At the DFT-r2SCAN level, an O atom (bonded to 3 Ga; to 2 Ga and 1 Zn without the defect; 3.79 Å from the defect) at an O vacancy holding two H (charge 0; as two H on metals; the missing O was bonded to 1 In and 2 Ga; nearest metals In at 1.9 Å, Ga at 2.0 Å, Ga at 2.5 Å, Ga at 3.2 Å and Ga at 3.6 Å) in amorphous phase of In-Ga-Zn-O with 2:3:1 cation stoichiometry (remark: not checked against measurements; a learned potential made the glass; includes a lasting rearrangement of the glass; with the core hole its sign may differ) shows an initial-state contribution to the O 1s binding energy shift from the average over O atoms in the defect-free film of -0.10 eV and an initial-state ΔBE(O 1s) vs. the same atom without the defect of 0.46 eV. According to RPBE on rescaled r2SCAN geometries, a free-standing [0001] NW (diameter 1.02 nm) of ditantalum nitride (Ta2N) (P-3m1) (30-atom Ta20N10 repeat unit) (remark: functionals differ widely on its moments; another spin state competes) has a highest atom-resolved magnetic moment of 0.14 μB, a min. on-site moment μ_min (negative if antiparallel to μ_max) of -0.06 μB and a sum of local magnetic moments per 30-atom cell of 0.69 μB. According to r2SCAN+rVV10, an unsupported (100) thin film of fluorite-structured CeO2 (Fm-3m) with 4 cation layers (without adsorbed species) (remark: not checked against measurements; the k-mesh can miss a band edge) has a mean electron affinity χ of the two faces, referenced to the bulk conduction band minimum of 5.34 eV. According to PBEsol with a finer k-mesh on r2SCAN+rVV10 geometries, an MFM capacitor at V = 0 (film: Pca21 Hf0.5Zr0.5O2 (001), both electrodes: Mo (110)) (8 cation planes thick, ordered alloy, bcc Mo strained to fit the film, single domain, polarization counted from cubic fluorite, with Sn in place of all the outermost cations at its top interface, at the bottom electrode) (remark: the same calculation in r2SCAN+rVV10 missed its lab check; an interface reacted; includes any change in the interface's bonding) has an n-type SBH difference between polarization states (away from minus toward the electrode) of 0.09 eV. According to ωB97X-D3(BJ), the transition state of the gas-phase abstraction Ru(CH2CHCHCH2)(PhEt) + NH2 → Ru(cyclo[C(CH2CH2)CHCHCHCHCH])(CH2CHCHCH2) + NH3 (doublet path; PhEt: ethylbenzene) has a C-H distance (breaking bond) of 1.31 Å, a MBO of the breaking C–H bond of 0.56, a length of the forming N–H bond of 1.27 Å and a MBO(N···H) for the bond being formed of 0.53. At the DFT-HSE06 level, a Mg–Cd defect pair (Mg_Ga–Cd_Ga) in zinc-blende gallium phosphide (global-minimum configuration found for each charge state) (remark: the pair may not be bound; not checked against measurements) shows an E_f(strained) − E_f(unstrained) for q = -2 at EF = E_VBM, hydrostatic ΔV/V0 = -1.5% of 137 meV, an E_f(strained) − E_f(unstrained) for q = -2 at EF = E_VBM, hydrostatic ΔV/V0 = +1.5% of -136 meV, a formation energy relative to the unstrained crystal at -2% biaxial strain in the (001) plane, most stable orientation, defect charge -2, Fermi energy at the valence band edge of 1 meV, a formation energy relative to the unstrained crystal at +2% biaxial strain in the (001) plane, most stable orientation, defect charge -2, Fermi energy at the valence band edge of -510 meV, a ΔE_form (-1% strain, uniaxial stress ∥ [110], q = -2, EF at VBM, most stable orientation) of -84 meV and a ΔE_form (+1% strain, uniaxial stress ∥ [110], q = -2, EF at VBM, most stable orientation) of -124 meV. According to r2SCAN molecular dynamics, the recoil ejection of H from the surface of Si0.5Ge0.5(100)-(2×1), with one H on each dimer atom (kick 25° from the outward normal at a random open azimuth to the H atom, which has 1 H-Ge bond to the surface and is outermost, 1.22 nm² cell at 0 K, one trajectory after a recoil of 3.461 eV) has an atomic-sphere magnetic moment of the H at t = 2.61 fs of 0.00 μB, an atomic-sphere magnetic moment of the H at t = 5.59 fs of 0.00 μB and an atomic-sphere magnetic moment of the H at t = 11.47 fs of 0.34 μB. At the CCSD(T)//ωB97X-D3(BJ) level, the gas-phase ion-pair formation e⁻ + La(OH)(OEt)2 → La(OH)(OEt)⁺ + OEt⁻ + e⁻ (remark: not checked against measurements) shows a reaction threshold energy from thermochemistry at 0 K of 7.87 eV. According to DFT (LDA), NaTaO3 (perovskite) ((111) film, +2% epitaxial strain, P21/c structure) (remark: not checked against measurements) has a calculated energy gap of 2.63 eV. At the DFT-r2SCAN level, ZnTe (F-43m) with Br on 1.56% of the Te sites (2.8×10²⁰ cm⁻³) (periodic array of neutral dopants, at the undoped r2SCAN+rVV10 lattice, no spin-orbit coupling) (remark: not checked against measurements; the sampled k-points may miss some valleys) shows a height of the Fermi level above the conduction band bottom in the undoped crystal with the same free-electron density and a uniform neutralising background of 0.485 eV. According to r2SCAN on r2SCAN+rVV10 geometries, a surface O atom (bonded to H and 3 La, and to Zr of the adsorbate; donating an H bond to O; 0.1 Å below the adsorbate-free surface's top heavy atom) beside the adsorbed product of the step O-Zr(NMe2)3* + H2O → O-Zr(NMe2)2(OH)* + HNMe2 (earlier: Zr(NMe2)4 binds at O-H and loses NMe2 as HNMe2) on hexagonal La2O3(0001) hydroxylated to 10.0 OH groups/nm² (θ = 0.83 nm⁻²) (remark: one of several forms of this termination; the surface is metastable, as it has a lower form; the product may have lower forms) has a Bader effective charge of oxygen in the ground state of -1.38 e. At the rev-vdW-DF2 level, N2H4* → 2 NH2* on Cl-precovered Rh(211) (5.6 Cl/nm²) (periodic surface cell of 1.07 square nanometres) shows a dTS(N–N) of the breaking bond of 2.57 Å, a rigid-slab imaginary frequency at the first-order saddle point, given as a positive number of 99 1/cm, a net QTAIM charge on the adsorbate in the transition state of -0.18 e and a ZPE difference between transition state and initial state of -0.21 eV. At the DFT-PBEsol level, the band of the bend of OH bonded to Si (the higher in wavenumber of 2 such; one mode per cell) at the reacting site after the step O-H* + HfCp2Cl2 → O-Hf(C5H5)2Cl* + HCl on α-cristobalite SiO2(101) with 4.9 single silanols per nm² (1.6 nm² cell) (remark: not checked against measurements; the product may have lower forms; rough, from few k-points) shows an infrared intensity per cell, sum of the two in-plane polarizations of 34 km/mol. At the r2SCAN+rVV10 on rev-vdW-DF2 geometries level, an ordered monolayer of the thiol C12H26S (R-SH → RS* + H*, R = dodecyl, H* on a surface anion) on bare RuO2(110) (2.55 molecules per nm², 1 per cell) (remark: not checked against measurements; r2SCAN+rVV10's magnetism here may be an artefact) shows a work function of the bare surface of 5.60 eV. At the DFT-r2SCAN level, polar orthorhombic (Pca21) HfO2 with Ca on 6.25% of the cation sites and compensating vacancies on 3.12% of the O sites ((001) film at +2% biaxial strain, one quasi-random Hf30Ca2O62 cell, uniform polarization reversal with oxygen crossing the cation planes, through Pbcm) (remark: the same calculation in r2SCAN+rVV10 missed its lab check; real films switch at far lower fields) shows an intrinsic coercive field for forward switching, from the steepest slope of the energy path of 19.2 MV/cm and an Ec,int from the path's maximum slope, backward direction of 19.1 MV/cm. At the HSE06 ΔSCF on r2SCAN+rVV10 geometries level, a Cl atom (bonded to Si, and to Al of the surface) of intact adsorbed SiMe3Cl on bare, unpassivated amorphous Al2O3 (θ = 0.90 nm⁻²) (remark: its lab check passed, but had no case like this; one small patch, and a learned potential made the glass; at best metastable, as a reacted form is lower) shows a Cl 2p3/2 binding energy (referenced to the vacuum level of the adsorbate-free surface, calibrated to one measured line) of 206.36 eV. At the r2SCAN + Kubo-Greenwood on PBEsol geometries level, amorphous Ni54Al36N10 (melt-quenched, begun with parallel moments, atoms at rest) (remark: the same calculation in PBEsol missed its lab check on glasses; this functional tends to overestimate metals' moments; a learned potential made the glass) shows a spin-resolved residual resistivity, spin parallel to the initial moments of 300 uOhm cm and a ρ0 of the antiparallel-spin channel alone, relative to the starting moments of 310 uOhm cm. According to LAK on r2SCAN geometries, 3C-SiC (F-43m) with Se on 3.12% of the C sites (1.5×10²¹ cm⁻³) (periodic array of neutral dopants, at the undoped r2SCAN lattice, no spin-orbit coupling) (remark: not checked against measurements) has an EF relative to the CB edge (undoped host, rigid bands, equal number of added electrons) of 0.940 eV and a density of states at the Fermi energy for a rigid-band model of the pristine host with equal electron density of 5.6e+21 per eV per cm³. According to HSE06-D3(BJ)//r2SCAN+rVV10 with a ωB97M-V cluster correction, the reaction BCl3(g) → BCl2* + Cl* (dissociative adsorption; BCl2 goes to the Ge atom and Cl to the Sn atom) at neighbouring atoms of two dimers in one row (bare Ge and bare Sn) on otherwise H-terminated Ge(001)-(2×1) (2.56 nm² simulation cell) (remark: not checked against measurements) has a reaction energy from separated reactants to product of -1.80 eV. At the DD-PBE0 on HSE06 geometries level, a Sc–Mg defect pair (Sc_Hf–Mg_Hf) in o-hafnium oxide (Pca2_1) (charge 0, spin 1/2, about C1 symmetry, nucleus: Hf with 7 O at 2.03 to 2.26 Å, 4.61 Å from the atom with the most spin) (remark: a lower, rearranged state exists; the electron may be partly the host's own; the isotropic part lacks core polarization) shows an isotropic hyperfine coupling constant of ¹⁷⁷Hf of 4.25 MHz and a ¹⁷⁷Hf anisotropic hyperfine parameter b (A∥ = a + 2b) of 1.46 MHz. According to r2SCAN+rVV10, the reaction Br* + H* → HBr(g) (recombinative desorption) at facing atoms of two dimer rows (Si-Br and Si-H) on otherwise H-terminated Si(001)-(2×1) (computational cell spanning 2.36 nm^2) has a ΔZPE of the reaction to the separated products of -0.08 eV. According to DFT-r2SCAN, interstitial As in wurtzite GaN (P63mc) (charge +3) has an As–Ga distance (3rd nearest Ga atom) of 2.54 Å and an As–Ga stretching force constant for the 3rd nearest Ga atom of 8.4 eV/Å². According to rev-vdW-DF2, adsorbed H2O2 on Ir(111) bearing 1.9 preadsorbed 1,1,1,5,5,5-hexafluoroacetylacetonate (hfac) groups per nm² (1.61 nm² cell, hfac: hexafluoroacetylacetonate) (remark: an adsorbed state may be short-lived) has a total net Bader charge summed over the adsorbate atoms of 0.14 e, an adsorption-induced work function change of -0.09 eV and a highest harmonic wavenumber of the adsorbate of 3142 1/cm. At the ωB97M-V/SMD//B3LYP-D4 level, the formation of H2SO4 and GeH(OH)(SiH3)(OSiH3) from S(O)2(OH)(OOH) and GeH(OH)(SiH3)2 in aqueous solution (pure water as a continuum only, non-dissociated solutes at 1 mol/L) (remark: checked against only a few measurements) shows a Gibbs free energy of reaction at 25 °C of -469.3 kJ/mol and an electronic energy difference ΔEel (products minus reactants) of -474.3 kJ/mol.